With EAM (force field), we obtain for monoclinic TaTiNi10 [C2/m] a speed of sound (shear waves, polycrystal) of 2.836 km/s and a θD from elastic constants of 416.5 K.
With hybrid DFT (HSE06), we obtain for a neutral chlorine vacancy defect in a sheet of CaPb2O2Cl2 (35-atom supercell) an out-of-plane distance between the outermost atoms of 4.041 angstrom, a mean radial displacement of the defect's first coordination shell (positive outward) of 0.174 angstrom and a maximum host-atom displacement Δr_max of 0.494 angstrom.
With hybrid DFT (HSE06), we obtain for a neutral titanium vacancy defect in tetragonal BaCa2Ti2H14 [I4/mmm] (relative to the pure elements, supercell of 38 atoms) an E_f of 5.3 eV.
With DFT (LDA), we obtain for the (100) facet of monoclinic Ta4W3Mo4 [C2/m] (14.3 Å slab) (remark: doubtful: it includes the strain energy of another functional's geometry) a surface energy of 3.7 J/m^2.
With DFT (r2SCAN), we obtain for indium at the gallium position (site 1 of 4) in rhombohedral Ga4AlP3As2 [R3m] (substitution level 1/16) a substitutional energy of 0.5 eV.
With SOGGA, we obtain for the (101) facet of tetragonal Ti6CBi2 [I4/mmm] (9.7 Å slab) a work function of 3.9 eV.
Calculations on cobalt at the platinum position (site 4 of 5) in triclinic Pt5Cu3 [P1] (substitution level 1/15) with DFT (r2SCAN) yield a substitutional energy of 0.1 eV.
Calculations on monoclinic In6NAs5 [Cm] with DFT (r2SCAN) yield an a of 7.217 angstrom, a unit-cell parameter b of 12.58 angstrom and a unit-cell edge length c of 7.221 angstrom.